DFT results

Formula, Symmetry, System, Functional, Remark, Vertical emission energy if radiative (hole capture at charge -4) [eV]
monoclinic HfO2, P21/c, "As on Hf's site, net spin 0 μB at charge -3 and 1 μB at charge -4", HSE06, one charge is never the lowest (negative U); the same atoms are lower as another defect; a lower electronic state was found; it has rearranged away from the named sites; the host also self-traps holes; such energies were too low in their lab check, 2.72